{"compound": "cuprous cyanide", "space_group": "#183", "method": "PBEsol+D3(BJ)", "remark": "doubtful: it relaxed to a cell whose proportions differ from the given one's by over 8%", "cell volume per atom [Å³/atom]": 14}
{"compound": "Mo₂ZrHfN₄", "space_group": "#156", "method": "rev-vdW-DF2", "calculated E_g [eV]": 0.0}
{"compound": "Cu₃Ni₃Ir", "space_group": "#107", "method": "PBEsol", "remark": "doubtful", "density of electronic states g(E) within roughly 0.2 eV on either side of the Fermi level [states/eV per atom]": 1.142, "max. atomic spin moment m_s [μB]": 0.592}
{"compound": "Ag₇Pt₃", "space_group": "#38", "method": "PBEsol", "formation energy [eV per atom]": 0.0}